First-principles data

ErPd2Sn, (110) film, about 9 Å thick, with La for the outermost Er by GGA-PBEsol (remark: doubtful) → near-Fermi-level density of states (DOS, window half-width ≈ 0.2 eV) 1.479 states/eV per atom, spin polarization ratio near the Fermi energy -57.66 %
MgZn2Se2Te (P3m1), neutral Zn vacancy (site 2 of 4), 48-atom cell, from the pure elements by r²SCAN (remark: doubtful) → defect formation enthalpy ΔHf 3.05 eV